BaEuIr2Ge6 (space group Amm2) / MACE-MPA-0 (machine-learned potential) / formation energy -0.5 eV per atom
CaLa2TiO6 (space group C2/m) / DFT-HSE06 / calculated smallest direct gap 4.974 eV
KMg2InSe2S2 (space group Fmm2) / DFT-HSE06 / hole mass (harmonic mean over directions) 1.147 m_e / highest zone-centre vibration of the computed cell 320.5 cm⁻¹
Zn2Ga (space group P-3m1) / DFT (LDA) / formation energy 0.0 eV per atom